Calculated properties

Within PBEsol+D3, rhombohedral ZnAlSbTe [R3m] is found to have a calculated smallest direct gap of 1.061 eV.
Within LDA+U, hexagonal AuCuGa2O4 [P-6m2] (remark: doubtful: the gap is so narrow that the bands may be inverted) is found to have a conduction-band effective mass of 0.42 m_0.
Within DFT-r2SCAN, InBP2 [R3m] (-1.2% uniaxial strain along [1-100]) is found to have a c of 18.84 angstrom, a volumetric mass density of 4.282 g/cc, a mean nearest-neighbour distance of 2.120 angstrom, a d_min(P–first shell) of 1.938 angstrom, a largest P–ligand distance in the first coordination shell of 2.211 angstrom and a mean transverse strain ε_trans of 0.294 %.
Within HSE03, KHSe [R3m] is found to have a V/N of 26.5 A^3/atom.
Within DFT-PBEsol, monoclinic ordered In0.5Ga0.25Al0.25P [Cm] (-3.6% biaxial strain in the (100) plane, other dimensions held) (remark: doubtful) is found to have an ε(0) of 12.0.
tetragonal FeIr2Rh [I-4m2] (at 2 GPa) was studied in mBEEF, where its calculated electronic band gap equals 0.00 eV.
Within DFT-r2SCAN, Sc5Co4Pd [P4/mmm] (remark: doubtful: the cells may be in different spin or electronic states, so their differences needn't come from the stated change) is found to have a mean nearest-neighbour distance of 2.697 angstrom and a lattice parameter along the a axis of 3.087 angstrom.
cuprite (Cu2O) (+3% shear strain between [110] and [001]) was studied in DFT-r2SCAN, where its lowest zone-centre optic mode frequency (negative when imaginary) equals 70.49 cm⁻¹.
orthorhombic La2PtGa3 [Imm2] was studied in PET-OMAD-S (machine-learned potential), where its bulk elastic modulus equals 79 GPa.
tetragonal TiNb5Sb2 [P-4m2] was studied in DFT-HSE06, where its formation energy from the elements equals -0.43 eV/atom.
monoclinic KBr2 [C2/m] was studied in mBEEF, where its V/N equals 39.3 A^3/atom.
InAl4P3As2 [I-4m2] was studied in DD-RSH-CAM, where its calculated electronic band gap equals 2.00 eV.